Computed values

Ce2NiZn3 [Pmm2, no. 25] by PET-OMat-S (machine-learned potential) → K0 58 GPa
Yb2PdPtSb2 [P-4m2, no. 115], 1:1 superlattice by optB88-vdW (remark: 4f levels left out) → calculated band-gap energy 0.00 eV
Cu2Zn2Ge [P-3m1, no. 164] by HSE06 → N(E) within ~0.4 eV of EF 0.204 states/eV per atom
Fe6ScAlN [P4mm], 1 + 1 superlattice by PBEsol → calculated band-gap energy 0.00 eV
YNiPtB2C [Cmme, no. 67], 1:1 superlattice by MACE-MPA-0 (machine-learned potential) → ΔEf -0.60 eV/atom
PbAt2, 2D sheet by PBEsol+SOC → electron affinity 4.30 eV
BaSrPb2Br2 [R-3m, no. 166], 2:2 superlattice by SevenNet-l3i5 (machine-learned potential) → GH 4.80 GPa, modulus of elasticity (Hill average) 13.50 GPa, stiffness matrix element C11 34.22 GPa, stiffness matrix element C12 27.02 GPa, stiffness matrix element C13 19.93 GPa, stiffness matrix element C33 24.54 GPa
ordered GeAs0.5P0.5 [Amm2, no. 38], 3:3 superlattice by r2SCAN → average distance from As to its 5 nearest neighbors 2.601 Å
Ti2AlInN [P2/m, no. 10], 1:1 superlattice by PBEsol → ΔEf -0.94 eV/atom
Cu2GeTeSe2 [Cmc21, no. 36] by PET-OMat-S (machine-learned potential) → θD from the mean sound velocity 232.9 K
LaPrCu2O6 [R-3, no. 148], 2:2 superlattice by PBEsol → density 7.468 g/cm^3, average nearest-neighbor distance 2.032 Å, lattice parameter a 5.487 Å, cell length c 25.73 Å, average distance from La to its 9 nearest neighbors 2.625 Å, average distance from Pr to its 9 nearest neighbors 2.523 Å
Fe2KSe2 [I4/mmm] by PBEsol → calculated band-gap energy 0.00 eV
LaScAl2O6 [P4/mmm, no. 123], 1:1 superlattice by PBEsol → harmonic average of the effective mass of holes over crystal directions 0.825 mₑ, GH 128.0 GPa, modulus of elasticity (Hill average) 319.5 GPa, Poisson's ratio νH in the Hill approximation 0.248, longitudinal acoustic velocity (polycrystalline average) 8.335 km s⁻¹, aggregate shear-wave velocity VS 4.823 km s⁻¹
Ba3PtPd4Au4 [P2], 2 + 2 superlattice by PBEsol → ΔEf -0.58 eV/atom
Ta2NiRh [P2/m, no. 10], 2:2 superlattice by r²SCAN+rVV10 → ΔEf -0.29 eV/atom
V4C2SnGe [P-6m2, no. 187], 1:1 superlattice by PET-MAD-S 1.6 (machine-learned potential) → volume 12.5 Å3/atom
LiBaCaCuO4 [Pmmm], 1 + 1 superlattice by RPA@r²SCAN → ΔEf -2.08 eV/atom
Ca2Al4SnGe [Cmmm] by LDA → N(E) within ~0.4 eV of EF 0.435 states/eV per atom
ordered Cd0.5Hg0.5As2 [F222, no. 22] by r2SCAN → lattice parameter a 4.748 Å, unit-cell edge length b 11.39 Å, cell length c 11.43 Å, density 6.587 g/cm^3, average nearest-neighbor distance 2.536 Å, average distance from As to its 4 nearest neighbors 2.589 Å
ordered Mo0.5W0.5N [P-6m2, no. 187], 1:1 superlattice by MGGAC → N(E) within ~0.4 eV of EF 0.559 states/eV per atom
Li2RuIrNi2Ga2 [P-4m2], 1 + 1 superlattice by vdW-DF2 (remark: doubtful: it includes the strain energy of another functional's geometry) → ΔEf -0.17 eV/atom
CdPbP2 [I-42d, no. 122] by PBEsol → ΔEf 0.12 eV/atom
inverse perovskite Sc3InC by mBEEF (remark: doubtful: it includes the strain energy of another functional's geometry) → ΔEf -0.80 eV/atom
Co2Cu [I4/mmm, no. 139] by AM05 (remark: doubtful: it includes the strain energy of another functional's geometry) → ΔEf 0.12 eV/atom